Simulation summary

wurtzite AlN, defect pair of a Hf-on-Al substitution and an Y-on-Al substitution (HfAl–YAl), charge 0, spin 1/2, about C1 symmetry, nucleus: Al with 4 N at 1.85 to 1.92 Å, 3.07 Å from the atom with the most spin | HSE | aluminum-27 nuclear quadrupole coupling eQV_zz/h: 3.78 MHz | quadrupolar asymmetry parameter η_Q: 0.51 | Voronoi atomic spin population ρ: 0.099 electrons | atomic s spin population ρ_s (PAW sphere): 0.001 electrons | PAW-sphere p spin population of the atom: 0.009 electrons | d-orbital spin population in the atom's PAW sphere: 0.010 electrons
alpha-Al2O3 (space group No. 167), defect pair of a C-on-O substitution and a Cl-on-O substitution (CO–ClO), charge 0, spin 1/2, about C1 symmetry, nucleus: Al with 5 O at 1.86 to 2.08 Å and 1 C at 1.90 Å, 1.9 Å from the atom with the most spin | r2SCAN on HSE06 geometries | aluminum-27 nuclear quadrupole coupling eQV_zz/h: -15.1 MHz | Voronoi atomic spin population ρ: 0.015 electrons